We ran r2SCAN with semicore states on a Ga atom (bonded to 4 O at 1.79 to 1.88 Å) in amorphous InGaZnO4 (quenched, defect-free, sample ID 5) (remark: such values missed their lab check; a learned potential made the glass) and found that its gallium-71 quadrupolar coupling C_Q is 21.0 MHz.